Compound	Space group	Theory	Electron effective mass [electron masses]
Mg2Zn2SeTe3	Cm	DFT (r2SCAN)	0.18